crystal, system, theory, remark, result
Cl/Si(100)-(2×1) at one Cl per dimer atom, "reaction RuCp2 → Ru(C5H5)* + C5H5* (opening one of the surface's Si-Si bonds; RuCp2 = bis(cyclopentadienyl)ruthenium), 1.18 nm² slab cell, gas phase at 10 Pa", transition-state theory on r2SCAN+rVV10, this method missed its lab check on sticking probabilities; with estimated vibrations, log10 of the prefactor of the reaction from the adsorbed state in s⁻¹ (250 °C) 11.7; log10 of the rate constant of the reaction from the adsorbed state in s⁻¹ (250 °C) -24.6
clean TiN(100), "reaction [C6H6N]* + TiI4 → I* + [C6H6N]TiI3* at a full inhibitor layer of aniline (bound by aniline → C6H6N* + ½ H2; 4.5 per nm²), less one molecule per cell,, 1.78 nm² slab cell, gas phase at 10 Pa", transition-state theory on r2SCAN+rVV10, not checked against measurements; with estimated vibrations, log10 of the prefactor of the reaction from the adsorbed state in s⁻¹ (400 °C) 12.3; log10 of the rate constant of the reaction from the adsorbed state in s⁻¹ (400 °C) 6.8
Mo(110) surface covered by half a monolayer of oxygen on triply coordinated sites in a (2×1) pattern, "reaction MoO2Cl2 → MoO2Cl* + Cl* at a full inhibitor layer of butanethiol (bound by BuSH → C4H9S* + ½ H2; 5.0 per nm²), less one molecule per cell,, 1.82 nm² slab cell, gas phase at 10 Pa", transition-state theory on r2SCAN+rVV10, "not checked against measurements; from a constrained structure, not a true saddle; the reference layer relaxed to a lower form; the top may be a constrained point on the way into the layer; with estimated vibrations", log10 of the prefactor of the reaction from the adsorbed state in s⁻¹ (400 °C) 12.2; log10 of the rate constant of the reaction from the adsorbed state in s⁻¹ (400 °C) 8.9
OH-terminated amorphous SiO2 (4.1 OH nm⁻²), "reaction O-[C5H10F3Si]* + Ru(EtCp)2 → O-Ru(EtCp)* + [C5H10F3Si]EtCp (Ru(EtCp)2 = bis(ethylcyclopentadienyl)ruthenium) at a full inhibitor layer of (dimethylamino)dimethyl(3,3,3-trifluoropropyl)silane (bound by SiMe2(C2H4CF3)(NMe2) + H* → SiC5H10F3* + C2H7N; 2.1 per nm²), 1.45 nm² slab cell, gas phase at 10 Pa", transition-state theory on r2SCAN+rVV10, not checked against measurements; a higher saddle may lie on the way; one patch of a glass that a learned potential made; the slab has a lower form; with estimated vibrations, log10 of the prefactor of the reaction from the adsorbed state in s⁻¹ (250 °C) 11.1; log10 of the rate constant of the reaction from the adsorbed state in s⁻¹ (250 °C) -23.6
clean W(110) surface, "reaction Hf(NMe2)4 → C8H23HfN4* + H* (by C-H scission; Hf(NMe2)4 = tetrakis(dimethylamido)hafnium) at a full inhibitor layer of butylsilane (bound by SiH3(nBu) → SiC4H11* + ½ H2; 4.7 per nm²), less one molecule per cell,, 1.48 nm² slab cell, gas phase at 10 Pa", transition-state theory on r2SCAN+rVV10, not checked against measurements; the reference layer relaxed to a lower form; with estimated vibrations, log10 of the prefactor of the reaction from the adsorbed state in s⁻¹ (250 °C) 8.5
clean Pt(111) surface, "reaction Ru(acac)2(CO)2 → Ru(acac)2(CO)* + CO* (Ru(acac)2(CO)2 = bis(acetylacetonato)dicarbonylruthenium), 1.67 nm² slab cell, gas phase at 10 Pa", transition-state theory on r2SCAN+rVV10, this method missed its lab check on sticking probabilities; the adsorbed molecule has a nearly broken bond; with estimated vibrations, log10 of the prefactor of the reaction from the adsorbed state in s⁻¹ (250 °C) 12.5; log10 of the rate constant of the reaction from the adsorbed state in s⁻¹ (250 °C) 4.5
clean Ru(0001) surface, "reaction [C5H14NSi]* + TiBr4 → Br* + [C5H14NSi]TiBr3* at a full inhibitor layer of (dimethylamino)trimethylsilane (bound by SiMe3(NMe2) → SiC5H14N* + ½ H2; 1.9 per nm²), 1.57 nm² slab cell, gas phase at 10 Pa", transition-state theory on r2SCAN+rVV10, "not checked against measurements; from a constrained structure, not a true saddle; the adsorbed precursor is ionized, so this holds only at about one per cell; the rate leaves out the wait in a deeper state, so may be far too fast; the top may be a constrained point on the way into the layer; with estimated vibrations", log10 of the prefactor of the reaction from the adsorbed state in s⁻¹ (400 °C) 12.8; log10 of the rate constant of the reaction from the adsorbed state in s⁻¹ (400 °C) 12.1
clean Cu(111) surface, "reaction Ru(tmm)(CO)3 → Ru(tmm)(CO)2* + CO* (Ru(tmm)(CO)3 = tricarbonyl(trimethylenemethane)ruthenium) at a full inhibitor layer of 2,2,6,6-tetramethyl-3,5-heptanedione (enol) (bound by Hthd → C11H19O2* + ½ H2; 1.3 per nm²), 1.48 nm² slab cell, gas phase at 10 Pa", transition-state theory on r2SCAN+rVV10, "not checked against measurements; from a constrained structure, not a true saddle; the inhibitors move aside, over an unknown barrier; the top may be a constrained point on the way into the layer; with estimated vibrations", log10 of the prefactor of the reaction from the adsorbed state in s⁻¹ (250 °C) 12.6; log10 of the rate constant of the reaction from the adsorbed state in s⁻¹ (250 °C) 4.8
aminated monoclinic HfO2(001) surface with 3.8 NH2 and 3.8 OH groups per nm² (all in bridging sites), "reaction MoO2Cl2 → MoO2Cl(H)* + Cl* (addition of the surface's O-H to its oxo ligand, with what it took from the surface in brackets, in which further bonds part too), 1.06 nm² slab cell, gas phase at 10 Pa", transition-state theory on r2SCAN+rVV10, this method missed its lab check on sticking probabilities; a lower path may exist; the saddle may be that of another motion; the slab has a lower form; with estimated vibrations, log10 of the prefactor of the reaction from the adsorbed state in s⁻¹ (250 °C) 13.1; log10 of the rate constant of the reaction from the adsorbed state in s⁻¹ (250 °C) 1.2
"native cobalt oxide, modelled as wurtzite CoO(0001) with 5.7 bridging OH/nm²", "reaction O-[C3H9Si]* + HfCl4 → O-HfCl3* + [C3H9Si]Cl at a full inhibitor layer of (dimethylamino)trimethylsilane (bound by SiMe3(NMe2) + H* → SiC3H9* + C2H7N; 2.8 per nm²), less one molecule per cell,, 1.40 nm² slab cell, gas phase at 10 Pa", transition-state theory on r2SCAN+rVV10, "not checked against measurements; a higher saddle may lie on the way; from a constrained structure, not a true saddle; with estimated vibrations", log10 of the prefactor of the reaction from the adsorbed state in s⁻¹ (250 °C) 13.1; log10 of the rate constant of the reaction from the adsorbed state in s⁻¹ (250 °C) -9.9
amorphous Si3N4 with 4.3 NH2 and 4.3 NH per nm², "reaction N-H* + Hf(NMe2)4 → N-Hf(NMe2)3* + HNMe2 (Hf(NMe2)4 = tetrakis(dimethylamido)hafnium) at a full inhibitor layer of (3-aminopropyl)triethoxysilane (bound by APTES → SiC9H22NO3* + H*; 1.7 per nm²), 1.16 nm² cell, gas at 10 Pa", transition-state theory on r2SCAN+rVV10, not checked against measurements; an unconfirmed saddle; its edge-sharing tetrahedra may be unusually reactive; one patch of a glass that a learned potential made; the reference layer relaxed to a lower form; the slab has a lower form; with estimated vibrations, log10 of the prefactor of the reaction from the adsorbed state in s⁻¹ (250 °C) 13.1; log10 of the rate constant of the reaction from the adsorbed state in s⁻¹ (250 °C) 4.5
"model native oxide of Mo: a-MoO3, 4.1 OH nm⁻²", "reaction MoCl5 → MoCl4* + Cl* at a full inhibitor layer of (dimethylamino)trimethylsilane (bound by SiMe3(NMe2) + H* → SiC3H9* + C2H7N; 2.7 per nm²), 1.46 nm² slab cell, gas phase at 10 Pa", transition-state theory on r2SCAN+rVV10, "not checked against measurements; from a constrained structure, not a true saddle; may be too low, as electrons probably enter the slab's coarsely sampled conduction band; one patch of a glass that a learned potential made; with estimated vibrations", log10 of the prefactor of the reaction from the adsorbed state in s⁻¹ (400 °C) 13.2; log10 of the rate constant of the reaction from the adsorbed state in s⁻¹ (400 °C) 4.8
bare Rh(111), "reaction Hf(NMe2)4 → Hf(NMe2)3* + NMe2* (Hf(NMe2)4 = tetrakis(dimethylamido)hafnium) at a full inhibitor layer of butanethiol (bound by BuSH → C4H9S* + ½ H2; 7.0 per nm²), 0.99 nm² cell, gas at 10 Pa", transition-state theory on r2SCAN+rVV10, "not checked against measurements; a structure isn't fully relaxed; a surface atom is drawn up, over an unknown barrier; from a constrained structure, not a true saddle; r2SCAN+rVV10's magnetism here may be an artefact; the top may be a constrained point on the way into the layer; with estimated vibrations", log10 of the prefactor of the reaction from the adsorbed state in s⁻¹ (250 °C) 8.5; log10 of the rate constant of the reaction from the adsorbed state in s⁻¹ (250 °C) -41.9